reaction Ti(N(CH3)2)4(g) + 2 SiH3CH3(g) → TiSi2(s) + 2 HN(CH3)2(g) + 2 CH3NCH2(g) + 2 H2(g) + 2 CH4(g); rev-vdW-DF2 (remark: this method missed its lab check, putting depositions too far uphill); reaction energy (electronic): 1.62 eV; free energy of reaction, ΔGr, at 200 °C and a partial pressure of 1 bar for each gas: -1.49 eV; free energy of reaction, ΔGr, at 300 °C and a partial pressure of 1 bar for each gas: -2.11 eV; free energy of reaction, ΔGr, at 400 °C and a partial pressure of 1 bar for each gas: -2.73 eV
reaction of W(C₆H₆)₂ gas with 18 CH₃CH(CH₃)OH gas to form solid tungsten, 18 CH₃C(CH₃)O(g) and 12 CH₄(g); optB88-vdW//rev-vdW-DF2 (remark: this method missed its lab check, putting depositions too far uphill); reaction energy (electronic): -2.72 eV; free energy of reaction, ΔGr, at 200 °C and a partial pressure of 1 bar for each gas: -13.72 eV; free energy of reaction, ΔGr, at 300 °C and a partial pressure of 1 bar for each gas: -15.66 eV; free energy of reaction, ΔGr, at 400 °C and a partial pressure of 1 bar for each gas: -17.59 eV
reaction 5/3 Ni2Al3(s) + NiCl2(g) → 2/3 AlCl3(s) + 13/3 NiAl(s); rev-vdW-DF2 (remark: this method missed its lab check, putting depositions too far uphill); reaction energy (electronic): -4.76 eV; free energy of reaction, ΔGr, at 200 °C and a partial pressure of 1 bar for each gas: -3.83 eV; free energy of reaction, ΔGr, at 300 °C and a partial pressure of 1 bar for each gas: -3.65 eV; free energy of reaction, ΔGr, at 400 °C and a partial pressure of 1 bar for each gas: -3.47 eV
reaction Pt(CH2CHCH2)2(g) + 2 CH3CH2I(g) + H2(g) → Pt(s) + 5 C2H4(g) + 2 HI(g); optB88-vdW//rev-vdW-DF2 (remark: this method missed its lab check, putting depositions too far uphill); reaction energy (electronic): 1.60 eV; free energy of reaction, ΔGr, at 200 °C and a partial pressure of 1 bar for each gas: -0.91 eV; free energy of reaction, ΔGr, at 300 °C and a partial pressure of 1 bar for each gas: -1.38 eV; free energy of reaction, ΔGr, at 400 °C and a partial pressure of 1 bar for each gas: -1.84 eV
reaction NiCp(NO)(g) + 5 HCOOH(g) → Ni(s) + 10 CO(g) + 15/2 H2(g) + NO(g); rev-vdW-DF2 (remark: this method missed its lab check, putting depositions too far uphill); reaction energy (electronic): 12.70 eV; free energy of reaction, ΔGr, at 200 °C and a partial pressure of 1 bar for each gas: 2.33 eV; free energy of reaction, ΔGr, at 300 °C and a partial pressure of 1 bar for each gas: 0.59 eV; free energy of reaction, ΔGr, at 400 °C and a partial pressure of 1 bar for each gas: -1.16 eV
reaction 13 AlH(CH3)2(g) + [NiCl2]2(g) → Ni2Al3(s) + 6 Al(CH3)3(g) + 4 Al(CH3)2Cl(g) + 13/2 H2(g); r2SCAN+rVV10//rev-vdW-DF2 (remark: this method missed its lab check, putting depositions too far uphill); reaction energy (electronic): -15.65 eV; free energy of reaction, ΔGr, at 200 °C and a partial pressure of 1 bar for each gas: -15.28 eV; free energy of reaction, ΔGr, at 300 °C and a partial pressure of 1 bar for each gas: -15.27 eV; free energy of reaction, ΔGr, at 400 °C and a partial pressure of 1 bar for each gas: -15.25 eV
reaction Rh(EtCp)(CO)2(g) + 5/14 CH3CH(CH3)OH(g) → Rh(s) + 5/7 cyclo[C(CHCH3)CHCHCHCH](g) + 5/14 CH3C(CH2)OH(g) + 2 CH2CO(g); optB88-vdW//rev-vdW-DF2 (remark: this method missed its lab check, putting depositions too far uphill); reaction energy (electronic): 2.81 eV; free energy of reaction, ΔGr, at 200 °C and a partial pressure of 1 bar for each gas: 1.23 eV; free energy of reaction, ΔGr, at 300 °C and a partial pressure of 1 bar for each gas: 0.95 eV; free energy of reaction, ΔGr, at 400 °C and a partial pressure of 1 bar for each gas: 0.66 eV
reaction Co(Me-amd)2(g) + 4 Zn(C2H5)2(g) → Co(s) + 4 Zn(g) + 10 C2H4(g) + 4 HCN(g) + 7 H2(g), Me-amd: N,N'-dimethylacetamidinate; rev-vdW-DF2 (remark: this method missed its lab check, putting depositions too far uphill); reaction energy (electronic): 15.17 eV; free energy of reaction, ΔGr, at 200 °C and a partial pressure of 1 bar for each gas: 0.46 eV; free energy of reaction, ΔGr, at 300 °C and a partial pressure of 1 bar for each gas: -2.15 eV; free energy of reaction, ΔGr, at 400 °C and a partial pressure of 1 bar for each gas: -4.75 eV
reaction Ru(EtCp)(dmpd)(g) + 25 H2O(g) → Ru(s) + 11 CO2(g) + 3 CO(g) + 35 H2(g), dmpd: 2,4-dimethylpentadienyl; rev-vdW-DF2 (remark: this method missed its lab check, putting depositions too far uphill); reaction energy (electronic): 15.94 eV; free energy of reaction, ΔGr, at 200 °C and a partial pressure of 1 bar for each gas: -2.83 eV; free energy of reaction, ΔGr, at 300 °C and a partial pressure of 1 bar for each gas: -5.42 eV; free energy of reaction, ΔGr, at 400 °C and a partial pressure of 1 bar for each gas: -8.09 eV
reaction Co(iPr-dad)2(g) + 2 SiH3Cl(g) → CoSi2(s) + 2 iPr-dad(g) + 2 H2(g) + 2 HCl(g), iPr-dad: 1,4-diisopropyl-1,4-diazabutadiene; optB88-vdW//rev-vdW-DF2 (remark: this method missed its lab check, putting depositions too far uphill); reaction energy (electronic): 0.84 eV; free energy of reaction, ΔGr, at 200 °C and a partial pressure of 1 bar for each gas: -1.22 eV; free energy of reaction, ΔGr, at 300 °C and a partial pressure of 1 bar for each gas: -1.62 eV; free energy of reaction, ΔGr, at 400 °C and a partial pressure of 1 bar for each gas: -2.02 eV
the reaction Ir(cod)Cp(g) + 67/2 H2O2(g) → Ir(s) + 12 CO2(g) + CO(g) + 42 H2O(g), cod: 1,5-cyclooctadiene; r2SCAN+rVV10//rev-vdW-DF2 (remark: this method missed its lab check, putting depositions too far uphill); reaction energy (electronic): -106.70 eV; free energy of reaction, ΔGr, at 200 °C and a partial pressure of 1 bar for each gas: -121.04 eV; free energy of reaction, ΔGr, at 300 °C and a partial pressure of 1 bar for each gas: -123.87 eV; free energy of reaction, ΔGr, at 400 °C and a partial pressure of 1 bar for each gas: -126.62 eV
reaction Hf(CH3)2Cp2(g) + SiH4(g) → HfSi(s) + 2 CpH(g) + 1/2 C2H4(g) + H2(g) + CH4(g); optB88-vdW//rev-vdW-DF2 (remark: this method missed its lab check, putting depositions too far uphill); reaction energy (electronic): 0.69 eV; free energy of reaction, ΔGr, at 200 °C and a partial pressure of 1 bar for each gas: -0.86 eV; free energy of reaction, ΔGr, at 300 °C and a partial pressure of 1 bar for each gas: -1.19 eV; free energy of reaction, ΔGr, at 400 °C and a partial pressure of 1 bar for each gas: -1.51 eV
the reaction Ti(N(CH3)2)3Cp(g) + 3/2 (CH3)2NNH2(g) → TiN(s) + CpH(g) + 3/2 HN(CH3)2(g) + 3 CH3NCH2(g) + H2(g) + 1/2 NH3(g); r2SCAN+rVV10//rev-vdW-DF2 (remark: this method missed its lab check, putting depositions too far uphill); reaction energy (electronic): 1.04 eV; free energy of reaction, ΔGr, at 200 °C and a partial pressure of 1 bar for each gas: -2.78 eV; free energy of reaction, ΔGr, at 300 °C and a partial pressure of 1 bar for each gas: -3.46 eV; free energy of reaction, ΔGr, at 400 °C and a partial pressure of 1 bar for each gas: -4.14 eV
Mo(CO)₆/H₂O process for Mo, Mo(CO)₆(g) + 3 H₂O(g) → Mo(s) + 3 CO₂(g) + 3 CO(g) + 3 H₂(g); optB88-vdW//rev-vdW-DF2 (remark: this method missed its lab check, putting depositions too far uphill); reaction energy (electronic): 2.78 eV; free energy of reaction, ΔGr, at 200 °C and a partial pressure of 1 bar for each gas: -0.74 eV; free energy of reaction, ΔGr, at 300 °C and a partial pressure of 1 bar for each gas: -1.33 eV; free energy of reaction, ΔGr, at 400 °C and a partial pressure of 1 bar for each gas: -1.93 eV
reaction MoOCl4(g) + Si3H8(g) → MoSi2(s) + SiCl4(g) + 3 H2(g) + H2O(g); optB88-vdW//rev-vdW-DF2 (remark: this method missed its lab check, putting depositions too far uphill); reaction energy (electronic): -3.67 eV; free energy of reaction, ΔGr, at 200 °C and a partial pressure of 1 bar for each gas: -4.93 eV; free energy of reaction, ΔGr, at 300 °C and a partial pressure of 1 bar for each gas: -5.20 eV; free energy of reaction, ΔGr, at 400 °C and a partial pressure of 1 bar for each gas: -5.46 eV
the reaction Ni(tmeda)Cl2(g) + 8/3 SiH3CH3(g) → NiSi2(s) + tmeda(g) + 2/3 SiHCl3(g) + 4/3 C2H4(g) + 5 H2(g), tmeda: tetramethylethylenediamine; optB88-vdW//rev-vdW-DF2 (remark: this method missed its lab check, putting depositions too far uphill); reaction energy (electronic): 0.50 eV; free energy of reaction, ΔGr, at 200 °C and a partial pressure of 1 bar for each gas: -2.44 eV; free energy of reaction, ΔGr, at 300 °C and a partial pressure of 1 bar for each gas: -2.95 eV; free energy of reaction, ΔGr, at 400 °C and a partial pressure of 1 bar for each gas: -3.46 eV
reaction NiCp2(g) + 5 AlH3(N(CH3)3)(g) → NiAl3(s) + 2 AlCp(g) + 5 N(CH3)3(g) + 15/2 H2(g); RPBE//rev-vdW-DF2 (remark: this method missed its lab check, putting depositions too far uphill); reaction energy (electronic): -2.12 eV; free energy of reaction, ΔGr, at 200 °C and a partial pressure of 1 bar for each gas: -7.36 eV; free energy of reaction, ΔGr, at 300 °C and a partial pressure of 1 bar for each gas: -8.37 eV; free energy of reaction, ΔGr, at 400 °C and a partial pressure of 1 bar for each gas: -9.39 eV
the reaction ZrBr4(g) + 4 SiH4(g) → ZrSi2(s) + 2 SiBr2(g) + 8 H2(g); optB88-vdW//rev-vdW-DF2 (remark: this method missed its lab check, putting depositions too far uphill); reaction energy (electronic): 3.16 eV; free energy of reaction, ΔGr, at 200 °C and a partial pressure of 1 bar for each gas: 0.12 eV; free energy of reaction, ΔGr, at 300 °C and a partial pressure of 1 bar for each gas: -0.44 eV; free energy of reaction, ΔGr, at 400 °C and a partial pressure of 1 bar for each gas: -1.03 eV